First-principles data

crystal & symmetry & method & remark & effective mass of electrons [m₀] \\
\hline
KSSeY & R3m & HISS & - & 0.52 \\
NaBaP (sodium barium phosphide) & P4/nmm & GGA-PBEsol & - & 0.27 \\
Sr3TaVO8 & R3m & r²SCAN & doubtful & 5.77 \\
Ag2ZnSiO4 & I-4 & GGA-PBEsol & doubtful: the gap is so narrow that the bands may be inverted & 0.27 \\
CdPb2Zn2Se5 & R3m & GGA-PBEsol & - & 0.58 \\
Na2MoF5 (sodium molybdenum fluoride) & P4/mmm & LDA & not the ground state; doubtful: the gap is so narrow that the bands may be inverted & 0.60 \\
KTlCu2Br2Cl2 & C2 & HSE & - & 0.95 \\
Lu2Y2GaN5 (lutetium yttrium gallium nitride) & R-3m & AM05 & doubtful: the gap is so narrow that the bands may be inverted & 0.23 \\
AgCN & P6mm & rev-vdW-DF2 & - & 0.36 \\
Fr2Na3Cl5 (francium sodium chloride) & C2/m & r2SCAN+D3(BJ)-ATM & - & 0.38 \\
Br2F2KRb & Cmcm & r²SCAN & - & 1.23 \\
Ag3LiSSe3Ti & R3m & PBEsol+U & - & 0.94 \\
Pb5SnTe6 (lead tin telluride) & C2/m & GGA-PBEsol & doubtful & 0.12 \\
Ga2MgSe3Te & P1 & r²SCAN & - & 0.21 \\
Br4I2Na2Pt & P-1 & LDA & - & 1.29 \\
NaK2Br3 (sodium potassium bromide) & I4/mmm & TM & - & 0.37 \\
Ca4As2HBr & R-3m & LDA (VWN) & - & 0.62 \\
YTaO4 & P4/nbm & EV93 & - & 3.13 \\
Cl4F2Rb2Si & C2/m & AM05 & - & 0.79 \\
Sr2PbSnO6 (strontium lead tin oxide) & P21/c & vdW-DF-C09 & - & 0.52 \\
As2GeSe2Sn & Pnna & r2SCAN+D3(BJ) & doubtful & 0.46 \\
Cu2HgIn2SeS4 & Cm & HSE & - & 0.11 \\
Ag4ZrTe3S & Cm & WC & - & 0.51 \\
AgBr2Li4N & R-3m & HSE & - & 0.31 \\